interstitial O near the interface of SiO2 on Si(111), 0.6 Å into the Si from interface 1, bonded to 2 Si at charge 0, bonded to 2 Si at charge -2
functional: HISS
remark: one site in one model; one charge is only metastable; its rebonding leaves an atom further out short of a bond; its depth differs with its charge; the same calculation in HSE06 missed its lab check
thermodynamic transition level ε(-1/-2) relative to the Si valence band maximum: 1.53 eV

N replacing one Si atom near the interface of the Si<sub>2</sub>N<sub>2</sub>O/Si(001) stack after H addition, 3.9 Å into the Si from interface 1
functional: HSE06
remark: one site in one model; an unsure charge correction; this method missed its lab check
thermodynamic transition level ε(+2/+1) relative to the Si valence band maximum: 0.15 eV